HSE06 hybrid DFT run on Rb2K2HgAs2 (R-3m) finished: calculated least direct gap = 1.39 eV, calculated band gap with spin-orbit coupling = 1.29 eV, calculated least direct gap with spin-orbit coupling = 1.30 eV
HSE06 hybrid DFT run on C13H12O2S2 (P-1) finished: calculated least direct gap = 4.39 eV, calculated band gap with spin-orbit coupling = 4.34 eV
HSE06 hybrid DFT run on Cs2LiRuBr6 (P-3m1) finished: calculated least direct gap = 1.99 eV
HSE06 hybrid DFT run on C7H8N2OS2 (P-1) finished: calculated least direct gap = 2.91 eV, calculated band gap with spin-orbit coupling = 2.59 eV
HSE06 hybrid DFT run on Tl2TiBrCl5 (I4mm) finished: calculated least direct gap = 3.01 eV, calculated band gap with spin-orbit coupling = 2.69 eV, calculated least direct gap with spin-orbit coupling = 2.92 eV
HSE06 hybrid DFT run on Mg5PaN5 (C2/m) finished: calculated least direct gap = 0.74 eV, calculated band gap with spin-orbit coupling = 0.50 eV, calculated least direct gap with spin-orbit coupling = 0.50 eV
HSE06 hybrid DFT run on Bi3AsTe6 (R3m) finished: calculated least direct gap = 0.65 eV, calculated band gap with spin-orbit coupling = 0.07 eV, calculated least direct gap with spin-orbit coupling = 0.14 eV
HSE06 hybrid DFT run on CaScF5 (C2/c) finished: calculated least direct gap = 8.96 eV, calculated band gap with spin-orbit coupling = 8.96 eV
HSE06 hybrid DFT run on ScPuI6 (C2/m) finished: calculated least direct gap = 2.45 eV
HSE06 hybrid DFT run on ScCmSe3 (Cmcm) finished: calculated least direct gap = 0.93 eV, calculated band gap with spin-orbit coupling = 0.84 eV
HSE06 hybrid DFT run on C5H8IN3 (P21/c) finished: calculated least direct gap = 2.76 eV, calculated band gap with spin-orbit coupling = 2.60 eV, calculated least direct gap with spin-orbit coupling = 2.60 eV
HSE06 hybrid DFT run on C8H6CuN3 (P21/c) finished: calculated least direct gap = 2.63 eV, calculated band gap with spin-orbit coupling = 2.54 eV